compound  symmetry  theory  result  experimental value
Nd3CuSnS7  P63  r2SCAN  calculated density 5.08 g/cm3; signed distance to the hull of all other phases (positive above) -24 meV atom⁻¹  density = 5.267 g/cm³ (hexagonal, calculated from X-ray cell)
Na2(OH)Br  P21/m  r²SCAN+rVV10  calculated density 2.93 g/cm3; signed distance to the hull of all other phases (positive above) 2 meV atom⁻¹; atomisation energy per atom 3.39 eV per atom  -